formula & functional & remark & step-edge diffusion hop rate per path along the lower side of the step at 25 °C [s⁻¹] & step-edge diffusion hop rate per path along the lower side of the step at 100 °C [s⁻¹] & step-edge diffusion hop rate per path along the lower side of the step at 250 °C [s⁻¹] & step-edge diffusion hop rate per path along the lower side of the step at 400 °C [s⁻¹] \\
\hline
a single Rh adatom at an A step (with a square microfacet), with Cu in every second site of its edge, of Rh(111) & transition-state theory on r2SCAN+rVV10 with PBEsol's prefactor & this method missed its lab check on barriers; the slab's magnetism may be an artefact; the added element's arrangement is assumed & 0.29 & 130 & 140000 & 6.9e+06 \\
one adsorbed Ir atom at an A-type step (square microfacet) of Ir(111) with an alternating Ir–Ti step edge & transition-state theory on r2SCAN+rVV10 & this method missed its lab check on barriers; the added element's arrangement is assumed & 2e-12 & 1.6e-07 & 0.062 & 78 \\
homoepitaxial Cu adatom at a close-packed step of Cu(100), Co solute atoms sitting in every other site of the step edge & transition-state theory on PBEsol & the same calculation in r2SCAN+rVV10 missed its lab check on barriers; the added element's arrangement is assumed & 1.9e+06 & 3.4e+07 & 9.6e+08 & 6e+09 \\